First-principles data

Re transport along the (10-11)/[1-210] symmetric tilt grain boundary in hexagonal close-packed Ru | DFT-r2SCAN (remark: this method missed its lab check) | segregation energy from the Ru lattice interior, most stable bulk site as reference (negative = stable segregation): -0.07 eV